[rev-vdW-DF2] elementary step CFCO* + * → CCO* + F* on Cu(111): C-F bond length in the transition state (breaking bond) = 1.78 Å, imaginary frequency of the transition state (magnitude, rigid slab) = 393 1/cm, Bader charge on the adsorbate in the transition state (net) = -0.76 e, ZPE correction to the forward barrier = -0.02 eV